{"compound": "a-Te₅₀S₃₅Si₁₅", "method": "r²SCAN+rVV10", "remark": "a learned potential made the glass", "density [g/cm³]": 4.111, "Young's modulus [GPa]": 16.4, "mean coordination": 2.38, "mean bond length [Å]": 2.448, "formation energy [eV/atom]": -0.211}
{"compound": "amorphous W₅₃Ir₃₀B₁₀Pt₇ alloy", "method": "DFT-r2SCAN", "remark": "a learned potential made the glass", "density [g/cm³]": 18.95, "mean coordination": 11.9, "mean bond length [Å]": 2.747, "formation energy [eV/atom]": 0.0680}
{"compound": "amorphous Hf78Lu22 oxide", "method": "r²SCAN+rVV10", "remark": "a learned potential made the glass", "density [g/cm³]": 9.381, "Young's modulus [GPa]": 135, "mean coordination of the cations": 6.33, "mean bond length [Å]": 2.134, "formation energy [eV/atom]": -3.74}
{"compound": "a-Te₇₄Ge₂₆", "method": "r²SCAN+rVV10", "remark": "a learned potential made the glass", "density [g/cm³]": 5.412, "Young's modulus [GPa]": 20.0, "mean coordination": 2.61, "mean bond length [Å]": 2.701, "formation energy [eV/atom]": 0.0724}